Crystal & Method & Remark & Static dielectric constant \\
\hline
a-Ga$_2$O$_3$-SiO$_2$-GeO$_2$ (molar ratio 35.1:37.8:27) & DFT-r2SCAN & a learned potential made the glass & 8.08 \\
a-B$_2$O$_3$-ZnO-SiO$_2$ (molar ratio 26.6:50.6:22.8) & DFT-r2SCAN & a learned potential made the glass & 7.17 \\
a-TiO$_2$-Al$_2$O$_3$ (molar ratio 94.7:5.3) & DFT-r2SCAN & a learned potential made the glass & 27.0 \\
a-Si$_{0.6}$Al$_{0.4}$O$_{1.06}$N$_{0.5}$ & DFT-r2SCAN & a learned potential made the glass & 6.79 \\